Simulation summary

Crystal & Space group & System & Method & Remark & Result \\
\hline
ZrGeC2 & P3m1 & cell parameters taken from ZrSiC2 & DFT-HSE06 & - & calculated minimum direct band gap 1.794 eV \\
Au2Cu2SnSb & I4mm & - & DFT-HSE06 & without LO-TO splitting & top zone-centre optical mode 174 cm-1 \\
Ni2Lu2Te & P-6m2 & - & PET-OMat-S (machine-learned potential) & - & heat of formation -0.8 eV atom⁻¹ \\
Al2AuNb & P4/mmm & - & DFT-HSE06 & - & Debye characteristic temperature from elastic data 303.4 K \\